Task: estimate the HSE06 result for a neutral V_K center (8-fold site) in BK2NaP2 [C2/m] (36 atoms/cell) (remark: doubtful: the k-mesh, or the interpolation on it, may be too coarse).
Answer: theoretical largest eigenvalue gap in the neighborhood of the Fermi level 2.171 eV, net spin magnetic moment per cell 1 Bohr magnetons and largest local magnetic moment (spin contribution) 0.058 Bohr magnetons

Task: estimate the HISS+SOC result for a (100)-oriented surface of CsPbBr3 (cesium lead bromide) [Cmcm] (d_slab = 4.5 Å).
Answer: theoretical bandgap 3.35 eV

Task: estimate the PBEsol result for the (010) surface of MgZn2Te3 [Cmc21] (11.4 Å film).
Answer: ionization potential 5.32 eV

Q: What does PET-OMAD-S (machine-learned potential) give for an Ag_Cu center in Al6Cu2Ru [P-3m1] (site fraction 1/8)?
A: The substitution energy is 0.31 eV.

Task: estimate the PBEsol result for the (10-10) surface of Pt3Cu [R-3m] (4.7 Å film).
Answer: avg. NN distance rNN 2.534 angstrom, slab thickness between the outermost nuclei 4.638 angstrom and minimum interatomic distance 2.477 angstrom

Q: What does PBEsol give for AuAlS2 [R-3m]?
A: The theoretical minimum direct band gap is 1.985 eV.

Task: estimate the HSE06 result for a (11-20)-oriented surface of GaMg4Pt2Si [P-6m2] (d_slab = 4.3 Å) (remark: doubtful).
Answer: density of states within about 0.2 eV of the Fermi energy 0.531 states/eV per atom

Task: estimate the MACE-MPA-0 (machine-learned potential) result for Si substituting for P in Al4PAsSb2 [Amm2] (1 in 4).
Answer: substitution energy 1.53 eV